First-principles data

compound; symmetry; system; method; surface energy [J/m²]
(0001) Zn3Ta surface; P63/mmc; slab thickness = 6.7 Å; PBEsol; 2.0